DFT results

With DFT-r2SCAN, we obtain for Sc$_{4}$Al$_{3}$ (space group #191) an E$_{f}$ of -0.37 eV/atom.
With DFT-PBEsol, we obtain for tetragonal BaPdSiGe₂ (space group I4mm) (biaxial ε∥ = +2%, (100) plane) a mean density of states in a window of roughly ±0.2 eV centred on E$_{F}$ of 0.376 states/eV per atom, a strain energy of 6.641 meV/atom and a direction-averaged in-plane stress σ$_{ip}$ (positive for tension) of 2.450 GPa.